First-principles data

MACE-MPA-0 (machine-learned potential) gives a (001) slab of Nb5Sb4 (I4/m, #87) (film thickness 7.1 Å) a specific surface energy of 1.49 J/m^2.